Calculated properties

We ran r²SCAN on epsilon-dititanium nitride and found that its density is 4.950 g/cm3, its average nearest-neighbor distance is 2.072 Å, its a is 4.935 Å, its unit cell dimension c is 3.023 Å and its avg. distance from Ti to its 3 NNs is 2.072 Å. In experiments on Ti2N (P42/mnm), the density is 4.91 g/cm³ (X-ray density) and a = 4.945, c = 3.034 Å (rutile).

We ran r²SCAN on WMoTiC3 (P-6, no. 174) and found that its density is 9.606 g/cm3, its average nearest-neighbor distance is 2.189 Å, its a is 5.095 Å, its unit cell dimension c is 2.797 Å and its average distance from the Ti site to its 6 nearest neighbors is 2.233 Å.

We ran HSE on Na2FeBr4 (Cmmm) and found that its density is 3.447 g/cm3, its average nearest-neighbor distance is 2.739 Å, its a is 8.660 Å, its unit cell dimension b is 11.67 Å, its unit cell dimension c is 4.019 Å and its avg. distance from Na to its 6 NNs is 2.958 Å.

We ran r²SCAN on Ag2HfSeTe2 (Cmc2_1, no. 36) and found that its density is 7.681 g/cm3, its average nearest-neighbor distance is 2.686 Å, its a is 13.63 Å, its unit cell dimension b is 6.901 Å, its unit cell dimension c is 6.698 Å and its average distance from the Hf site to its 4 nearest neighbors is 2.735 Å.

When Pd10CoNi (I4/mmm, no. 139) is calculated with r²SCAN, the density is 11.39 g/cm3, the average nearest-neighbor distance is 2.670 Å, the a is 3.903 Å, the unit cell dimension c is 22.62 Å and the average distance from the Pd site to its 12 nearest neighbors is 2.748 Å.

When Li2Na2STe (P4mm, no. 99) is calculated with r²SCAN, the density is 2.659 g/cm3, the average nearest-neighbor distance is 2.596 Å, the a is 4.352 Å, the unit cell dimension c is 7.238 Å and the mean first-shell distance at the Li site is 3.327 Å.

When As2TlO4F (C2/m) is calculated with GGA-PBEsol, the density is 7.068 g/cm3, the average nearest-neighbor distance is 2.064 Å, the a is 10.32 Å, the unit cell dimension b is 3.465 Å, the unit cell dimension c is 6.157 Å and the ∠(a, c) of the conventional cell is 111.1 degrees.

When AuGePSe (R3m, no. 160) is calculated with r²SCAN, the density is 6.913 g/cm3, the average nearest-neighbor distance is 2.291 Å, the a is 3.886 Å, the unit cell dimension c is 20.91 Å and the average distance from the Au site to its 4 nearest neighbors is 2.558 Å.

We ran r²SCAN on LaNi4Ga (Cmmm) and found that its density is 8.427 g/cm3, its average nearest-neighbor distance is 2.531 Å, its a is 5.118 Å, its unit cell dimension b is 8.485 Å, its unit cell dimension c is 4.024 Å and its average distance from the Ga site to its 8 nearest neighbors is 2.477 Å.

We ran r²SCAN on Ca4Ag3AuSb4 (Imm2, no. 44) and found that its density is 6.282 g/cm3, its average nearest-neighbor distance is 2.920 Å, its a is 4.698 Å, its unit cell dimension b is 16.18 Å, its unit cell dimension c is 8.124 Å and its average distance from the Sb site to its 3 nearest neighbors is 2.711 Å.

We ran r²SCAN on Mg6PdIn2 (P-62m, no. 189) and found that its density is 4.205 g/cm3, its average nearest-neighbor distance is 2.843 Å, its a is 8.039 Å, its unit cell dimension c is 3.400 Å and its average distance from the Pd site to its 11 nearest neighbors is 2.880 Å.

We ran r²SCAN on BaLaCu2Bi2 (P-3m1, no. 164) and found that its density is 7.985 g/cm3, its average nearest-neighbor distance is 2.927 Å, its a is 4.597 Å, its unit cell dimension c is 9.333 Å and its average distance from the Cu site to its 3 nearest neighbors is 2.679 Å.

When TiN (titanium nitride) (Pm-3m, no. 221) is calculated with r²SCAN, the density is 4.422 g/cm3, the average nearest-neighbor distance is 2.058 Å, the a is 4.115 Å and the average distance from the Ti site to its 4 nearest neighbors is 2.058 Å. When TiN (cubic, Fm-3m) is measured, the density is 5.4 g/cm³ (293 K).

When KFeO3 (R3) is calculated with HSE, the density is 3.602 g/cm3, the average nearest-neighbor distance is 1.977 Å, the a is 5.032 Å, the unit cell dimension c is 18.03 Å and the average distance from the K site to its 6 nearest neighbors is 2.709 Å.

When CoNi2In2 (P3m1, no. 156) is calculated with GGA-PBEsol, the density is 8.863 g/cm3, the average nearest-neighbor distance is 2.469 Å, the a is 4.065 Å, the unit cell dimension c is 5.314 Å and the mean first-shell distance at the Ni site is 2.608 Å.

When TiPt2 (Immm, no. 71) is calculated with r²SCAN, the density is 15.91 g/cm3, the average nearest-neighbor distance is 2.722 Å, the a is 2.838 Å, the unit cell dimension b is 3.737 Å, the unit cell dimension c is 8.624 Å and the average distance from the Ti site to its 12 nearest neighbors is 2.776 Å.